Computed values

When a neutral La vacancy (site 1 of 2) in Ca3La3Pd4 [C2] (30-atom cell, from the pure elements) is calculated with MACE-MPA-0 (machine-learned potential), the formation energy E_f is 2.44 eV.